First-principles data

Compound & Space group & Case & Functional & Energy relative to the unstrained cell [meV/atom] & Uniaxial stress, positive in tension [GPa] \\
\hline
ordered MgS0.25Se0.75 & Pm-3m & uniaxial strain ∥ [001]: -1.5% & PBEsol & 1.729 & -1.912 \\